Calculated properties

With r2SCAN+rVV10, we obtain for one Pd adatom on freestanding perfect 1H-WSe₂ monolayer with the in-plane lattice expanded by 4% biaxially (remark: this method missed its lab check) a binding energy (at its deepest site, against the free atom, positive if bound) of 2.54 eV, an energy relative to the free atom (at the transition state for passing through) of -0.33 eV, an energy relative to bulk Pd (at its deepest site) of 1.90 eV and an energy relative to bulk Pd (at the transition state for passing through) of 4.11 eV.
With LC-ωPBE-D3(BJ)/SMD//B3LYP-D4, we obtain for aqueous-phase Ga–O bond scission via O-attack of NH₂OH on the Ga₂O₃ model cluster Ga(OH)₂(H₂O)-OGa(OH)₂(H₂O) (3 additional explicit waters, etchant concentration 1 mol/L, via initial coordination of the entering group to the metal) (remark: this method missed its lab check; includes the metal's uptake of water; the metal may hold too few waters; forms with a further bridge, which can be much lower, were left out) a Gibbs energy of the product complex relative to the separated reactants (25 °C) of 4.9 kJ/mol.
Calculations on an extra Cu atom in amorphous sp²-bonded BN (charge +1, mean over cells) with DFT (r2SCAN) (remark: the glass is a bond-switching model; the guest binds to a flaw of the glass in some cells) yield a Bader charge of Cu (at the start of migration) of 0.61 e, a net spin moment (at the start of migration) of 0 μB, a distance from Cu to its nearest atom (at the start of migration) of 1.85 Å and a strain energy of the glass (at the start of migration) of -1.18 eV.
With ωB97M-V//ωB97X-D3(BJ), we obtain for the gas-phase reaction HfCpCl3 + Si(NH2)(OSiH3)3 → Hf(NH2)CpCl2 + SiCl(OSiH3)3 (second reactant: a molecular model of an amino group on oxide; surface modeled: silicon oxynitride) (remark: another of the model's groups binds in the highest saddle, which may lie too low) a Eckart tunneling factor at the highest transition state (100 °C) of 1, a Eckart tunneling factor at the highest transition state (200 °C) of 1, a Eckart tunneling factor at the highest transition state (300 °C) of 1 and a Eckart tunneling factor at the highest transition state (400 °C) of 1.
With r2SCAN+rVV10, we obtain for a free-standing (011) film of 8 cation layers cut from polar orthorhombic (Pca21) ZrO2 (polar axis c, with 1 × (NH2⁻ added on the positive face and H⁺ added on the negative face) per 38 Å² cell) (remark: not checked against measurements) a mean cation Bader charge in cation layer 1 (counted from the polarization's positive face) of 2.61 e, a mean cation Bader charge in cation layer 2 (counted from the polarization's positive face) of 2.66 e, a mean cation Bader charge in cation layer 3 (counted from the polarization's positive face) of 2.68 e, a mean cation Bader charge in cation layer 4 (counted from the polarization's positive face) of 2.67 e, a mean cation Bader charge in cation layer 5 (counted from the polarization's positive face) of 2.68 e and a mean cation Bader charge in cation layer 6 (counted from the polarization's positive face) of 2.68 e.
With CCSD(T)//ωB97X-D3(BJ), we obtain for O⁺ fragment ion production via e⁻ + GaOBr → GaBr + O⁺ + 2e⁻ in the gas phase (remark: not checked against measurements) a thermochemical threshold energy at 0 K of 16.72 eV.
With HISS, we obtain for an O vacancy near the interface of amorphous ZrO2 on amorphous SiO2 (0.3 Å into the amorphous ZrO2 from interface 1, at a site bonded to 1 Si + 1 Zr) (remark: one site in one model; a metastable level in HSE06; a lower structure may be missing; the same calculation in HSE06 missed its lab check) a transition level above valence band of amorphous ZrO2 (+2/+1) of 4.64 eV.
With PBEsol + Boltzmann transport with a constant mean free path, we obtain for D019 Al₃Y in No. 194 (at the r2SCAN equilibrium geometry) (remark: the same calculation in r2SCAN missed its lab check; so anisotropic that a polycrystal's value can lie far from the mean) an ordinary weak-field Hall coefficient at 295 K (negative if electron-like) (field along a) of 2.60 ×10⁻¹⁰ m³/C, an ordinary weak-field Hall coefficient at 295 K (negative if electron-like) (field along c) of -0.654 ×10⁻¹⁰ m³/C and an ordinary weak-field Hall coefficient at 295 K (negative if electron-like) (averaged over directions) of 1.51 ×10⁻¹⁰ m³/C.
Calculations on the point defect Fᵢ in ordered GeSe₀.₇₅S₀.₂₅ in No. 2 (ordered alloy, elemental reference states for all atomic chemical potentials) with rev-vdW-DF2 with HSE06 band edges (remark: a lower state may be missing; not checked against measurements) yield a formation energy with Fermi level in mid gap of -2.23 eV and a most stable charge with Fermi level in mid gap of -1 e.
With PBEsol on r2SCAN geometries, we obtain for Cu on Ag's site at the top of the slip by 1/6[11-2] on (111) in Ag in Fm-3m (remark: not checked against measurements) a segregation energy (on the site nearest the fault plane, negative if bound) of 0.009 eV and a segregation energy (on the lowest site near the fault, negative if bound) of 0.001 eV.
Calculations on Cr on Si's site in diamond cubic Si in Fd-3m (with the pure elements as reservoirs) with rev-vdW-DF2 with HSE06 band edges (remark: not checked against measurements) yield a formation energy with Fermi level in mid gap of 2.50 eV and a most stable charge with Fermi level in mid gap of 0.00 e.
With HSE06 on r2SCAN geometries, we obtain for an O atom (bonded to 2 In and 1 Ga; 2.60 Å from the defect) at interstitial H (charge -1; as H on metal; nearest metals Ga at 1.6 Å, In at 1.8 Å, Ga at 3.3 Å, In at 3.3 Å and In at 3.5 Å) in amorphous In-Ga oxide (In:Ga = 1:1) (remark: such values missed their lab check; a learned potential made the glass; usually not the lowest form at this charge; includes a lasting rearrangement of the glass) a quadrupole coupling C_Q of ¹⁷O of 6.23 MHz.